Computed values

compound & lab value & theory & remark & result \\
\hline
KBr(110) covered by Ce(001) & - & r2SCAN+rVV10 with HSE06 band edges & - & barrier height ΦBn 1.00 eV \\
GaP(001) contacted by In & In on GaP: Schottky barrier for holes = 1.04 eV ((110) face, laterally homogeneous, image-force corrected, I/V) & r2SCAN with HSE06 band edges & this method failed a lab check: a barrier's change between two contacts on one III–V crystal; this method failed a lab check: a barrier's change between two nitrides or other such compounds on Si or Ge & barrier height ΦBn 1.48 eV; barrier height ΦBp 0.76 eV \\
Nb3Ga2 on 3C-SiC(001) & - & r2SCAN with HSE06 band edges & this method failed its lab check & barrier height ΦBn 0.58 eV; barrier height ΦBp 1.64 eV \\
cubic Li(110)/hexagonal AlN(101̄0) stack & - & r2SCAN+rVV10 with HSE06 band edges & this method failed a lab check: a barrier's change between two metals on one substrate & barrier height ΦBn 2.57 eV; barrier height ΦBp 3.08 eV \\
Fm-3m NbN(100) on R-3m RbTbS2(10-14) & - & r2SCAN+rVV10 with HSE06 band edges & this method failed a lab check: a barrier's change between two metals on one substrate; 4f levels left out & barrier height ΦBn 0.52 eV; barrier height ΦBp 2.61 eV \\
GaAs(001) contacted by Ti₃Pd₅ & - & r2SCAN with HSE06 band edges & this method failed its lab check & barrier height ΦBn 0.74 eV; barrier height ΦBp 0.49 eV \\
α-Ga₂O₃(0001) contacted by LuB₂ & - & r2SCAN with HSE06 band edges & this method failed its lab check & barrier height ΦBn -0.37 eV; barrier height ΦBp 5.00 eV \\
TaN(101̄1) [P6̄m2]/rhombohedral BaTiO₃(112̄0) stack & - & r2SCAN+rVV10 with HSE06 band edges & this method failed a lab check: a barrier's change between two metals on one substrate & barrier height ΦBn 0.25 eV; barrier height ΦBp 3.42 eV \\